Calculated properties

PBEsol on HSE06 geometries predicts that a defect pair of zinc at a substitutional site and zinc at a substitutional site in silicon (charge -1, spin 1/2, about C2h symmetry, nucleus: Si with 4 Si at 2.33 to 2.36 Å, 2.33 Å from the atom with the most spin, mean of 4 alike) (remark: probably depends on the cell's size; the isotropic part lacks core polarization) has a Fermi-contact hyperfine coupling a for silicon-29 of 1.68 MHz and an axial spin-dipolar term b of the ²⁹Si A-tensor (A∥ = a_iso + 2b) of -0.82 MHz.

DD-PBE0 on HSE06 geometries gives titanium on the silicon site in beta-silicon nitride (space group No. 176) (charge -2, spin 1, about Cs symmetry, nucleus: Si with 4 N at 1.67 to 1.76 Å, 3.32 Å from the atom with the most spin, mean of 2 alike) (remark: the isotropic part lacks core polarization) a Fermi-contact hyperfine coupling a for silicon-29 of -14.6 MHz and an axial spin-dipolar term b of the ²⁹Si A-tensor (A∥ = a_iso + 2b) of -0.56 MHz.